Hf2TaSe4Te2 (C2/m), 2D sheet, 1 layer thick
functional: r2SCAN+D3(BJ)
cleaving energy: 0.35 J/m2

Sb4STe5 (C2/m), sheet, 2 layers
functional: PET-MAD-S 1.6+D3(BJ) (machine-learned potential)
cleaving energy: 0.33 J/m2

Hf4ZrSe8Te2 (Cm), 2D sheet, 1 layer thick
functional: rVV10
cleaving energy: 0.38 J/m2

Sn2HfSiO6 (R3), sheet, 4 layers
functional: rVV10
cleaving energy: 0.36 J/m2

VP2S6 (R3), 2D sheet, 2L
functional: PET-OMat-S+D3(BJ) (machine-learned potential)
cleaving energy: 0.37 J/m2

ReSeTe (P-1), 2D sheet, 1 layer thick
functional: rVV10
cleaving energy: 0.42 J/m2

Ta2WMoO11 (R3m), sheet, 2 layers
functional: optB88-vdW
cleaving energy: 0.69 J/m2

ScSiSe3 (R-3), 2D sheet, 4L
functional: rVV10
cleaving energy: 0.37 J/m2

ZrNiBi (Cmcm), 2D sheet, 1 layer thick
functional: r2SCAN+D3(BJ)
cleaving energy: 0.61 J/m2

H2CoO2 (P-3m1), 2D sheet, 4L
functional: rev-vdW-DF2
cleaving energy: 0.55 J/m2

HfNbSnS6 (P312), 2D sheet, 2L
functional: r2SCAN+D3(BJ)
cleaving energy: 0.34 J/m2

HfZrS4 (C2/c), 2D sheet, 2L
functional: HSE06+D3
cleaving energy: 0.25 J/m2